Task: estimate the PET-MAD-S 1.6 (machine-learned potential) result for Rh₂Mn₂Ba₂As₃P (C2, #5) (at 4.5 GPa).
Answer: cell volume per atom 20 Å3/atom

Q: What does hybrid DFT (HSE06) give for GaKTe₂ (Cccm, #66)?
A: The volumetric mass density is 4.061 g cm⁻³, the mean nearest-neighbour (NN) spacing is 2.873 Å, the a is 6.017 Å, the lattice constant b is 14.54 Å, the lattice parameter c is 6.804 Å and the ⟨d_NN⟩ (K site, 12-fold coordination) is 4.007 Å.